* hexagonal InN [P63mc], Si solute atom at an In lattice site near the I2 SF on (0001), in the q = +1 charge state: r2SCAN meta-GGA (remark: not checked against measurements) dopant segregation energy at the site closest to the fault plane, taken from the side of the polar fault with the lower dopant energy, negative values meaning segregation is favored 0.125 eV, dopant segregation energy at the most favorable site near the fault, taken from the side of the polar fault with the lower dopant energy, negative values meaning segregation is favored 0.001 eV